Calculated properties

α-GaN, arsenic atom occupying a gallium lattice site, charge +1, spin 1/2, about C3v symmetry, nucleus: Ga with 4 N at 1.93 to 1.99 Å, 5.17 Å from the atom with the most spin, mean of 3 alike | PBEsol on HSE06 geometries (remark: this charge is never the stable one) | ⁶⁹Ga quadrupolar coupling constant C_Q 18.8 MHz | ∫(ρ↑ − ρ↓) dV over the atom's Voronoi cell 0.010 electrons